First-principles data

BaSr2CaHf2Ti2O12 in R3m by MACE-MPA-0 (machine-learned potential) -> lowest q = 0 optical phonon frequency ν$_{opt}$ (minus sign if imaginary) -172.9 cm^-1
Mg2Cd2S3Se in C2 by SCAN+rVV10 (remark: doubtful: it includes the strain energy of another functional's geometry) -> total-energy difference E − E(ordered Amm2) 0.242 meV per atom
Mn$_4$WHf in F-43m, No. 216 by SevenNet-l3i5 (machine-learned potential) (remark: without LO-TO splitting) -> highest phonon wavenumber at q = 0 (without LO–TO splitting) 307 cm^-1
calcium stannate (CaSnO$_3$) in P4/mbm, No. 127 by DFT-r2SCAN -> formation energy -2.46 eV/atom
Ru$_2$Ge$_3$ in C2/c, No. 15 by DFT-r2SCAN (remark: doubtful: the gap is so narrow that the bands may be inverted) -> CBM effective mass 1.03 m0
calcium disulfide (CaS$_2$) in Pna2$_1$, No. 33 by OFR2 -> CBM effective mass 0.74 m0
Zr$_3$GeO$_8$ in I-42m, No. 121, [001] axis strained uniaxially by -1.6% by DFT-r2SCAN -> calculated E$_g$^dir 4.695 eV
In2Al2As3Sb in R3m, on the lattice of In2Al2P3Sb by DFT-HSE06 -> calculated E$_g$^dir 0.522 eV